DFT results

We ran optB88-vdW on PdNiSi2 (#25) and found that its density of states within about 0.2 eV of the Fermi level is 0.302 states/eV per atom and its mean Fermi velocity is 6.170 10⁵ m/s.